First-principles data

Fe2Co5Ir in I4/mmm by r2SCAN -> worst-axis resistivity scaling figure of merit ρ0 × λ 14.4 ×10⁻¹⁶ Ω m², transport spin polarisation 46 %